Relaxed structures from a DFT study of Co(acac)2 adsorbed on Co/Si-terminated CoSi(100) precovered with 1.9 acac per nm²

They can include metastable forms and reference structures, such as a clean host or a free molecule. Learned potentials proposed many of the starting structures, and made any amorphous part.

A slab (C25Co65H35O10Si64, net moment 1 μB), relaxed in rev-vdW-DF2 with the first 64 atoms held:
199
Lattice="12.4992 0 0 0 12.4992 0 0 0 30" pbc="T T F"
Co 0 2.219 6
Co 6.25 2.219 6
Co 3.125 5.344 6
Co 9.374 5.344 6
Co 0 8.469 6
Co 6.25 8.469 6
Co 3.125 11.594 6
Co 9.374 11.594 6
Si 0.983 0 6.055
Si 7.232 0 6.055
Si 4.107 3.125 6.055
Si 10.357 3.125 6.055
Si 0.983 6.25 6.055
Si 7.232 6.25 6.055
Si 4.107 9.374 6.055
Si 10.357 9.374 6.055
Si 4.687 0.58 6.874
Si 10.937 0.58 6.874
Co 2.468 1.562 6.929
Co 8.718 1.562 6.929
Si 1.562 3.704 6.874
Si 7.812 3.704 6.874
Co 5.593 4.687 6.929
Co 11.842 4.687 6.929
Si 4.687 6.829 6.874
Si 10.937 6.829 6.874
Co 2.468 7.812 6.929
Co 8.718 7.812 6.929
Si 1.562 9.954 6.874
Si 7.812 9.954 6.874
Co 5.593 10.937 6.929
Co 11.842 10.937 6.929
Co 4.687 2.468 8.21
Co 10.937 2.468 8.21
Co 1.562 5.593 8.21
Co 7.812 5.593 8.21
Co 4.687 8.718 8.21
Co 10.937 8.718 8.21
Co 1.562 11.842 8.21
Co 7.812 11.842 8.21
Si 0.58 1.562 8.264
Si 6.829 1.562 8.264
Si 3.704 4.687 8.264
Si 9.954 4.687 8.264
Si 0.58 7.812 8.264
Si 6.829 7.812 8.264
Si 3.704 10.937 8.264
Si 9.954 10.937 8.264
Co 5.344 0 9.139
Co 11.594 0 9.139
Si 3.125 0.983 9.084
Si 9.374 0.983 9.084
Co 2.219 3.125 9.139
Co 8.469 3.125 9.139
Si 0 4.107 9.084
Si 6.25 4.107 9.084
Co 5.344 6.25 9.139
Co 11.594 6.25 9.139
Si 3.125 7.232 9.084
Si 9.374 7.232 9.084
Co 2.219 9.374 9.139
Co 8.469 9.374 9.139
Si 0 10.357 9.084
Si 6.25 10.357 9.084
Co 0.009 2.223 10.413
Co 6.265 2.216 10.424
Co 9.384 5.339 10.413
Co 3.139 5.362 10.421
Co 0.017 8.464 10.424
Co 6.236 8.457 10.434
Co 3.147 11.609 10.409
Co 9.396 11.615 10.417
Si 0.993 0.018 10.461
Si 4.104 3.126 10.499
Si 10.348 3.12 10.504
Si 7.225 6.234 10.491
Si 0.981 6.254 10.496
Si 4.1 9.342 10.55
Si 10.36 9.373 10.489
Si 7.235 12.496 10.503
Si 4.71 0.579 11.277
Si 10.956 0.566 11.296
Si 1.565 3.685 11.313
Si 7.818 3.684 11.32
Co 5.595 4.646 11.3
Co 11.833 4.657 11.307
Si 4.696 6.828 11.308
Si 10.941 6.824 11.282
Co 8.729 7.775 11.287
Si 1.577 9.945 11.294
Si 7.828 9.93 11.283
Co 11.851 10.908 11.291
Co 8.738 1.544 11.398
Co 2.493 1.56 11.366
Co 2.489 7.79 11.395
Co 5.615 10.849 11.37
Co 1.603 11.884 12.52
Co 4.724 2.504 12.622
Co 10.97 2.465 12.615
Co 1.56 5.55 12.567
Co 7.841 5.573 12.581
Co 11.003 8.755 12.605
Co 7.883 11.819 12.572
Si 3.689 11.014 12.724
Si 0.592 1.576 12.758
Si 6.846 1.584 12.79
Si 6.875 7.788 12.839
Co 4.702 8.686 12.836
Si 3.702 4.624 12.886
Si 9.971 4.641 12.866
Si 0.621 7.809 12.86
Si 10.006 10.944 12.885
Co 5.351 6.169 13.34
Co 5.394 12.464 13.298
Co 11.57 6.224 13.353
Si 9.468 7.167 13.418
Co 8.518 9.301 13.363
Si 0.131 10.337 13.424
Co 11.67 12.433 13.378
Co 2.14 3.034 13.537
Co 8.425 3.054 13.534
Si 3.187 6.994 13.539
Co 2.237 9.39 13.484
Si 6.441 10.303 13.544
Si 3.325 0.91 13.599
Si 9.569 0.871 13.61
Si 0.022 4.065 13.557
Si 6.293 4.064 13.59
C 4.788 9.156 14.95
O 5.623 10.32 15.05
H 6.495 0.384 15.248
O 2.825 0.927 15.247
C 1.794 1.889 15.217
O 2.73 7.163 15.191
C 3.373 9.496 15.243
H 0.27 0.337 15.267
O 9.084 0.891 15.254
C 8.074 1.867 15.269
O 6.358 4.287 15.401
O 12.49 4.253 15.405
C 2.361 8.509 15.372
C 8.5 3.203 15.626
C 2.161 3.256 15.603
H 6.51 8.06 15.642
H 5 7.094 15.733
H 3.202 10.485 15.685
C 0.537 1.274 15.806
C 6.801 1.28 15.824
H 12.168 1.941 15.824
C 7.621 4.286 15.831
H 7.971 6.367 15.762
C 5.432 8.099 15.848
H 5.969 1.992 15.867
H 9.526 3.326 15.989
C 1.156 4.184 15.994
H 0.314 8.135 15.975
H 3.151 3.396 16.052
C 1.207 8.678 16.324
H 0.952 9.741 16.441
C 8.076 5.537 16.485
H 7.036 0.928 16.843
H 0.786 0.966 16.839
H 9.118 5.47 16.82
H 5.305 8.416 16.902
H 2.361 5.631 16.978
C 1.389 5.132 17.116
H 0.595 5.885 17.159
H 10.147 12.412 17.22
H 7.431 5.761 17.35
H 1.488 8.277 17.315
H 3.858 0.644 17.495
H 1.425 4.58 18.07
H 4.616 6.35 18.24
C 10.381 0.11 18.279
H 11.468 0.082 18.421
C 3.88 0.861 18.578
C 9.798 1.441 18.657
O 8.512 1.47 18.73
H 10.941 5.718 18.7
C 4.789 2.031 18.83
H 11.697 2.432 18.834
H 2.851 1.069 18.901
O 6.044 1.752 18.877
C 10.616 2.557 18.891
H 3.192 3.46 18.928
H 9.908 11.815 18.874
Co 7.442 2.932 19.034
C 4.273 3.328 18.957
C 5.084 4.455 19.118
H 4.262 12.469 19.093
C 10.1 3.814 19.221
O 6.372 4.419 19.175
C 4.49 5.835 19.206
O 8.842 4.09 19.292
H 3.42 5.807 19.447
C 11.009 4.977 19.513
H 12.054 4.664 19.621
H 5.025 6.423 19.964
H 10.678 5.478 20.434
